Computed values

We ran r²SCAN on Ti4In2B2C (space group R-3m, no. 166) and found that its volume is 13.8 Å³ per atom.